Computed values

* amorphous Al2O3 on an amorphous InGa3Zn2O8 substrate, O vacancy (charge 0; 1.9 Å into the amorphous Al2O3 from the interface; nearest its centre are Ga at 1.8 Å, Al at 2.0 Å and Al at 2.3 Å) in a stack: PBEsol on HSE06 geometries (remark: atoms' shifts narrowly missed their lab check; one small model of the interface) defect-induced initial-state Al 2p core-level shift for one atom 2.8 Å from the defect center 0.29 eV, defect-induced O 1s BE shift without final-state effects (mean of 2 atoms 2.8 Å from the defect center) 0.54 eV, defect-induced O 1s BE shift without final-state effects (mean of 2 atoms 2.9 Å from the defect center) 0.42 eV, defect-induced initial-state Al 2p core-level shift for one atom 3.0 Å from the defect center 0.21 eV, defect-induced initial-state O 1s core-level shift for one atom 3.0 Å from the defect center 0.32 eV, defect-induced initial-state O 1s core-level shift for one atom 3.1 Å from the defect center 0.07 eV
* GaP (F-43m) with S on 6.25% of the P sites (1.5×10²¹ cm⁻³), periodic array of neutral dopants, at the undoped r2SCAN lattice, no spin-orbit coupling: r2SCAN (remark: the same calculation in HSE06 missed its lab check; the sampled k-points may miss some valleys) Fermi level relative to the valence band maximum 2.176 eV, electron optical mass 0.411 m_0, bare free-carrier plasmon energy 2.27 eV
* monoclinic Ga2O3, substitutional Sn impurity at the Ga site next to an O monovacancy, 4 O around the Ga site (mean 1.84 Å) and 3 Ga around the O site (mean 1.91 Å), M = 1 μ_B for charge +2, 0 μ_B for charge +1, charge +2 in its metastable form: HSE06 + one-dimensional multiphonon theory (remark: one charge is never the lowest (negative U); the pair isn't bound at some charges; the host also self-traps holes; the repulsion is overstated; such values missed their lab check badly, and real capture can be far faster) direct MPE hole capture cross section at 300 K (initial charge +1) 1.8e-20 cm², direct MPE hole capture cross section at 150 K (initial charge +1) 5.8e-22 cm², direct MPE hole capture cross section at 450 K (initial charge +1) 8.4e-20 cm², C_p (300 K, direct multiphonon capture, defect charge q = +1 before capture) 1.1e-13 cm³/s, thermal activation energy of σ_p near 300 K, hole capture by the defect in charge state +1 0.11 eV
* gaseous Si(OMe)4, name: tetramethoxysilane: binary-encounter-Bethe (BEB) theory on G0W0 levels//ωB97X-D3(BJ) (remark: this method missed its lab check) peak electron-impact total ionization cross section (TICS) 21.5 Å²
* a single Bi adatom on monolayer MoTe2: r2SCAN+rVV10 (remark: this method missed its lab check on barriers) E_d (hopping, easiest direction) 0.043 eV
* 9.7 nm⁻² geminal-silanol α-quartz SiO2(0001) modified by F replacement of OH at 6.3 nm⁻², recoil ejection of SiF2 from the surface, outward-normal kick to SiF2 (2× Si-O surface bonds, Si at −1.28 Å relative to the highest atom), 1.44 nm² cell area, 0 K, one trajectory, 17.77 eV recoil, fragment comprising the kicked atoms and ligands that remained bound to them, less any that dissociated: r2SCAN molecular dynamics (remark: may be off, as the trajectory didn't conserve energy well) rise of the leaving fragment at t = 7.51 fs 0.53 angstrom, rise of the leaving fragment at t = 16.49 fs 1.07 angstrom, rise of the leaving fragment at t = 26.23 fs 1.53 angstrom, rise of the leaving fragment at t = 42.73 fs 2.03 angstrom, rise of the leaving fragment at t = 84.73 fs 2.50 angstrom, rise of the leaving fragment at t = 200.23 fs 3.00 angstrom
* excess Ir atom in non-crystalline GeSe, defect charge 0, energetically preferred site of each cell, arithmetic mean over cells: r2SCAN (remark: a learned potential made the glass; charge or spin leaves the guest in some cells; an electronic state is unsure) Bader partial charge of iridium -0.43 e, net spin moment 1 μB
* reaction Pt(CH3)3Cp(g) + 8 HCOOH(g) → Pt(s) + 16 CO(g) + 15 H2(g): optB88-vdW//rev-vdW-DF2 (remark: this method missed its lab check, putting depositions too far uphill) ΔE_rxn (electronic) 17.56 eV, Gibbs free energy of reaction at 200 °C and 1 bar partial pressure of each gas -0.30 eV, Gibbs free energy of reaction at 300 °C and 1 bar partial pressure of each gas -3.25 eV, Gibbs free energy of reaction at 400 °C and 1 bar partial pressure of each gas -6.22 eV
* Cl at an interstitial site in amorphous In-Ga oxide (In:Ga = 1:2 at. ratio), Fermi energy at E_C, chemical potential set by ½Cl2: DD-PBE0 (remark: a learned potential made the glass; not checked against measurements) std. dev. of formation energy over sites, q = -1 0.13 eV
* c-BN, substitutional C impurity at the N site next to a substitutional Mg impurity at the B site, ground-state configuration in each charge state: HSE06 (remark: not checked against measurements) E_f(strained) − E_f(unstrained) for q = -1 at E_F = E_VBM, hydrostatic ΔV/V_0 = -1.5% 446 meV, E_f(strained) − E_f(unstrained) for q = -1 at E_F = E_VBM, hydrostatic ΔV/V_0 = +1.5% -440 meV, change in defect formation energy at -2% biaxial strain in the (001) plane, most favorable orientation, charge state -1, Fermi level at the VBM 797 meV, change in defect formation energy at +2% biaxial strain in the (001) plane, most favorable orientation, charge state -1, Fermi level at the VBM -1117 meV, formation energy at -1% strain under [110] uniaxial stress relative to the unstrained crystal, charge state -1, energetically most favourable orientation, Fermi level at the valence band maximum 148 meV, formation energy at +1% strain under [110] uniaxial stress relative to the unstrained crystal, charge state -1, energetically most favourable orientation, Fermi level at the valence band maximum -307 meV
* amorphous phase of In-Ga-Zn-O with 3:1:1 cation stoichiometry, In atom (neighbours O at 2.11, 2.13, 2.14, 2.20, 2.22 and 2.41 Å; nearest metal Ga at 2.96 Å), sample 6, generated by quenching, no defect introduced: r2SCAN ΔSCF (remark: not checked against measurements; a learned potential made the glass) In 3d core-level binding energy shift relative to the In average in the defect-free film -0.02 eV
* ferroelectric orthorhombic HfO2, substitutional Si impurity at the Hf site next to a substitutional Zr impurity at the Hf site, charge +1, spin 1/2, about C1 symmetry, nucleus: Zr with 7 O at 2.00 to 2.71 Å, part of the defect, 2.71 Å from the atom with the most spin: DD-PBE0 on HSE06 geometries (remark: the electron may be partly the host's own) ⁹¹Zr nuclear quadrupole coupling constant (NQCC) -49.9 MHz, ∫(ρ↑ − ρ↓) dV over the atom's Voronoi cell -0.002 electrons
* a free-standing (010) film of 6 cation layers cut from polar orthorhombic (Pca21) HfO2, polar axis c, 2×1 cell, bare, doped with 1 Al for Hf and 1 interstitial H per 53 Å² cell, dopants in the outermost cation layer at the face with the higher vacuum level before doping: one-shot HSE06 on r2SCAN+rVV10 orbitals and geometries (remark: not checked against measurements; the k-mesh can miss a band edge) IP (face with the higher vacuum level prior to doping) 7.97 eV, IP (face with the lower vacuum level prior to doping) 8.89 eV, χ, face with the higher vacuum level pre-doping 2.38 eV, E_A at the face with the lower vacuum level prior to doping 3.31 eV, computed VBM–CBM gap (counting any surface states) 5.59 eV
* P-site vacancy close to the Al2O3/InP(001) interface (In-terminated substrate), 7.9 Å into the InP from interface 2, the lower cation-terminated (001) face of InP against Al2O3, at a site bonded to 4 In: r2SCAN (remark: one site in one model; the same calculation in HSE06 missed its lab check) trap energy E_T − E_V for the +3/+1 transition, with respect to the InP valence band 0.04 eV, trap energy E_T − E_V for the +1/-1 transition, with respect to the InP valence band 0.73 eV
* the reaction RhCl(PF3)2* + Al* → Rh(PF3)2* + AlCl* on Rh(211) precovered with 5.6 Al per nm², 1.78 nm² cell: optB88-vdW//rev-vdW-DF2 (remark: the same calculation in rev-vdW-DF2 missed its lab check on clean surfaces' barriers; an adsorbed state may be short-lived; it may split as it lands; the top lies below the separated reactants or products) activation energy relative to the separately adsorbed reactants -0.03 eV
* ferroelectric Pca2_1 Hf0.5Zr0.5O2(001) film sandwiched between Mo(110) electrodes under short-circuit conditions, 8 cation planes thick, ordered alloy, bcc Mo strained to fit the film, single domain, polarization counted from cubic fluorite, with In in place of all the outermost cations and 1/2 O removed for each outermost cation at its top interface, polarized toward the top interface, planes counted from the interface that the polarization points away from: r2SCAN+rVV10 (remark: not checked against measurements; an interface reacted) average Bader charge of the cations in cation plane 7 2.66 e, average Bader charge of the cations in cation plane 8 1.09 e
* amorphous indium-gallium oxide (3:1 In:Ga), O atom (bonded to 3 In and 1 Ga; 3.04 Å from the defect) at interstitial H (charge +1; as a hydroxyl; nearest metals In at 2.7 Å, In at 2.7 Å, In at 2.8 Å, In at 2.9 Å and In at 3.0 Å): HSE06 on r2SCAN geometries (remark: such values missed their lab check; a learned potential made the glass; includes a lasting rearrangement of the glass) nuclear quadrupole coupling constant C_Q of ¹⁷O 3.67 MHz
* gaseous GeMe2(OMe)2, name: dimethoxydimethylgermane: G0W0@ωB97X-D3(BJ)//ωB97X-D3(BJ) ionisation energy of occupied level 7, counted from the highest, degenerate levels grouped 14.8 eV, ionisation energy of occupied level 8, counted from the highest, degenerate levels grouped 15.1 eV, ionisation energy of occupied level 9, counted from the highest, degenerate levels grouped 15.2 eV, ionisation energy of occupied level 10, counted from the highest, degenerate levels grouped 15.6 eV, ionisation energy of occupied level 11, counted from the highest, degenerate levels grouped 15.8 eV, ionisation energy of occupied level 12, counted from the highest, degenerate levels grouped 17.5 eV
* stibnite Sb2S3, substitutional C impurity at the S site, 4c site, 3-fold coordinated by antimony, average site–Sb distance 2.72 Å: r2SCAN+rVV10 with HSE06 band edges (remark: an unsure finite-size correction) charge-state transition level (6+/2+) referenced to the VBM 0.71 eV, charge-state transition level (6+/2+) under the CBM 1.12 eV
* zinc-blende GaAs (space group No. 216), Ga-on-As antisite defect next to a substitutional Te impurity at the As site, spin-1/2 center with charge 0, near-Cs symmetry: HSE06 net spin magnetization summed over all As sites 0.32 electrons, net spin magnetization summed over all Ga sites 0.64 electrons, net spin magnetization summed over all Te sites 0.04 electrons
* Pb2ZrTiO6 (space group No. 160), substitutional Nb impurity at the Pb site, substitutional site 3a, coordination number 9 with O ligands, mean bond length at the site 2.77 Å: G0W0 from r2SCAN + r2SCAN relaxation energies (remark: a lower state may be missing; less sure for a partly filled d or f shell; the host's gap is unsure; not converged with the cell's size; not checked against measurements) charge-state transition level (3+/2+) referenced to the VBM 2.81 eV
* amorphous phase of In-Ga-Zn-O with 4:2:3 cation stoichiometry, O atom (bonded to 2 In and 1 Ga; 3.62 Å from the defect) at an O vacancy holding one H (charge -1; as H on metal; the missing O was bonded to 2 In and 2 Zn; nearest metals In at 1.7 Å, In at 2.1 Å, Zn at 2.3 Å, Zn at 2.3 Å and In at 3.2 Å): r2SCAN (remark: not checked against measurements; a learned potential made the glass; metals trap two of the electrons, and in HSE06 such forms are almost never as stable as charge +1; without the cell's charged background, about 0.2 eV higher per unit of positive charge; with the core hole its sign may differ) ΔE_B(O 1s, initial state) with respect to the pristine-film O average -0.25 eV, ΔE_B(O 1s, initial state) with respect to the same site in the defect-free cell 0.14 eV
* the gas-phase dissociative ionization e⁻ + Hf(NMe2)3(OH) → Hf(NMe2)2(OH) + NMe2⁺ (rearranged) + 2 e⁻: r2SCAN-D4//ωB97X-D3(BJ) (remark: not checked against measurements) 0 K thermochemical limit for the reaction 9.82 eV
* aq. H2O2 oxidation of AlCl2(H2O)-AsH2 (Al-As bond, AlAs cluster model), +3 explicit H₂O, c(etchant) = 1 mol/L, stepwise oxidation, alternative to the most favorable path found: PBE0-D3(BJ)/SMD//B3LYP-D4 (remark: this method missed its lab check; the metal has fewer neighbors than in many solids, so may react far more easily than its film; the metal may hold too few waters; ωB97M-V's barriers on metals are below measured ones) Gibbs free energy barrier at 25 °C (largest rise from the reactants or any preceding minimum) 48.3 kJ mol⁻¹